formula, symmetry, system, method, result
HfNbN2, "Pbcm, No. 57", "Hf_Nb^0 center, 32-atom supercell", r2SCAN, density of states within about 0.4 eV of the Fermi energy 0.299 states/eV per atom
Zr6RuTe2, P31m, "P substituting for Te, 1 in 6", SOGGA, density of states within about 0.4 eV of the Fermi energy 0.808 states/eV per atom
Zr5NbAu2, "P-4m2, No. 115", -, r2SCAN, "density of states within about 0.4 eV of the Fermi energy 0.829 states/eV per atom; energy of mixing ΔE_mix (reference states: Nb3Au and Zr3Au, both in space group Pm-3n) -4.756 meV atom⁻¹"
TiMnRh2, "P4/mmm, No. 123", "Cu_Mn center, 1 of 8 replaced", r2SCAN, density of states within about 0.4 eV of the Fermi energy 0.302 states/eV per atom; spin polarisation near the Fermi level 16.45 %; total spin magnetic moment of the cell 35.25 μ_B; maximum local spin moment 4.139 μ_B
La2IrSn8, "Cmmm, No. 65", "Al_Sn center (site 2 of 3), 1 of 24 replaced", PBEsol, density of states within about 0.4 eV of the Fermi energy 0.407 states/eV per atom
Sr2Au4InSn3, "P-4m2, No. 115", -, HSE06, density of states within about 0.4 eV of the Fermi energy 0.344 states/eV per atom
Sc10Ge3Te3, "P-62m, No. 189", "Bi_Sc center (next to 3 Ge, 10 Sc and 2 Te), 1 of 20 replaced", rMS-RPBEl, density of states within about 0.4 eV of the Fermi energy 0.771 states/eV per atom
WMoIr3Co3, P-6m2, "Mn substituting for Co, 1 in 9", HSE06, density of states within about 0.4 eV of the Fermi energy 0.306 states/eV per atom; spin polarisation near the Fermi level 11.27 %; total spin magnetic moment of the cell 16.36 μ_B; maximum local spin moment 3.959 μ_B